DFT results

Q: What does HISS give for a regular Si-Si bond with added H and F near the interface of SiO2 on Si0.75Ge0.25(001) strained to Si (1.6 Å into the Si0.75Ge0.25 from interface 1) (remark: one site in one model; its depth differs with its charge; not checked against measurements)?
A: The ΔE of passivation with H2 and F2 molecular references at E_F = E_midgap(Si0.75Ge0.25), negative = exothermic is -4.03 eV and the passivation reaction energy (negative if exothermic) from HF (Fermi level at mid-gap of Si0.75Ge0.25) is -0.99 eV.